compound & space group & case & method & principal ¹³C hyperfine value (smallest in size) [MHz] & principal ¹³C hyperfine value (middle in size) [MHz] & principal ¹³C hyperfine value (largest in size) [MHz] & core-polarization part of the isotropic ¹³C hyperfine coupling [MHz] \\
\hline
4H-silicon carbide & - & Ir_Si defect, 4H polytype, charge 0, spin 1/2, on the hexagonal site of Si, about Cs symmetry, nucleus: C with 4 Si at 1.88 to 1.89 Å, 4.76 Å from the atom with the most spin, mean of 2 alike & HSE & 16.8 & 16.8 & 21.6 & -1.31 \\
C & Fd-3m & In on C's site, charge +1, spin 1, about C3v symmetry, nucleus: C with 4 C at 1.52 to 1.54 Å, 3.67 Å from the atom with the most spin, mean of 6 alike & HSE & 1.72 & 1.83 & 4.68 & -0.84 \\